{"formula": "hafnium disilicide", "sg": "Cmcm, #63", "case": "freestanding [001]-oriented nanowire, 0.41 nm in diameter,, 3 atoms per repeat, as HfSi2", "xc": "r2SCAN", "remark": "not checked against measurements; magnetic here, unlike the bulk, perhaps spuriously", "excess energy with respect to bulk at 0 K [eV atom⁻¹]": 2.283, "effective surface energy γ_eff at 0 K (excess energy per nominal area) [J/m2]": 2.33}